Calculated properties

According to r2SCAN+D3(BJ)-ATM, the KInGe2O6(001) surface in C2/c, No. 15 (8.2 Å film) has a theoretical band gap of 1.21 eV.
According to DFT-HSE06, the (10-11) surface of Mo3N2 in R-3m (9.8 Å film) has a theoretical band gap of 0.00 eV.